DFT results

In experiments on unstrained ZrSi (phase not stated), the band gap is 0 eV (metallic, no gap). Within DFT-LDA, ZrSi [Cmmm] (lattice parameters set to TiSi values) is found to have a calculated band gap of 0.0 eV.
Within GGA-PBEsol, SrAl2PtO6 [R-3] (remark: without LO-TO splitting) is found to have a highest-frequency Γ mode without LO–TO splitting of 658 1/cm.
Within PET-OMAD-S (machine-learned potential), PbGe2Si5 [Pmm2] is found to have a cell volume per atom of 23 A^3/atom.
Within HSEsol, WTi5Al2 [P-4m2] (remark: doubtful) is found to have a cell volume per atom of 16 A^3/atom.
Lu2NbVO8 [C2] (at 4.5 GPa) was studied in LMBJ, where its calculated band gap equals 3.5 eV.
Sr2ScRuO6 [C2/m] was studied in HSE, where its cell volume per atom equals 13 A^3/atom.
Within SevenNet-0 (machine-learned potential), AgSeO2F [P2_1/m] is found to have a cell volume per atom of 17 A^3/atom.
FePtPdNi [Pmm2] (under biaxial strain of -2.4% in the (100) plane) was studied in GGA-PBEsol, where its longest Ni bond length in the first coordination shell equals 2.672 Å and its (100) out-of-plane strain equals 2.799 %.